cubic Fe(110) covered by trigonal GeO2(10-11) / r2SCAN+rVV10 (remark: this method missed its lab check) / static permittivity of the film's bulk crystal along the normal: 6.07 / electronic permittivity of the film's bulk crystal along the normal: 3.02
fcc Rh(100) covered by tetragonal LaOCl(001) / r2SCAN+rVV10 (remark: this method missed its lab check) / static permittivity of the film's bulk crystal along the normal: 10.5 / electronic permittivity of the film's bulk crystal along the normal: 3.95